Within vdW-DF, Mn<sub>2</sub>CrCGe (100) [I4/mcm] (7.8 Å thick) is found to have a density of states within about 0.2 eV of the Fermi level of 0.742 states/eV per atom, a spin polarisation near the Fermi level of 7.23 % and a largest spin moment on one atom of 3.041 μB.
Within DFT-PBEsol, a (010) film of TaW<sub>3</sub> (~9 Å thick ({110} of the parent cubic lattice), outermost Ta replaced by Ti) is found to have a density of states within about 0.2 eV of the Fermi level of 0.806 states/eV per atom.
Within MS-PBEl, Sc<sub>3</sub>Te<sub>2</sub>S<sub>2</sub> (110) [C2/m] (10.7 Å thick) is found to have a density of states within about 0.2 eV of the Fermi level of 0.259 states/eV per atom.
Within r2SCAN+SOC, Mg2Ag2In [P4/mbm] (remark: doubtful) is found to have a density of states within about 0.2 eV of the Fermi level of 0.221 states/eV per atom.
CrP [I4<sub>1</sub>md] was studied in WC, where its density of states within about 0.2 eV of the Fermi level equals 0.967 states/eV per atom and its mean Fermi velocity equals 2.281 10⁵ m/s.
Within EV93, the (100) surface of LaNiGeN [P4/nmm] (5.7 Å film) is found to have a density of states within about 0.2 eV of the Fermi level of 0.515 states/eV per atom.
Mn<sub>5</sub>Ga<sub>6</sub> (001) [Immm] (5.9 Å thick) was studied in LDA+SOC, where its density of states within about 0.2 eV of the Fermi level equals 0.817 states/eV per atom, its largest spin moment on one atom equals 3.334 μB and its largest orbital moment on one atom, in size equals 0.022 μB.
Within DFT-HSE06, Zr (110) [Fm-3m] (11.0 Å thick) is found to have a density of states within about 0.2 eV of the Fermi level of 1.066 states/eV per atom.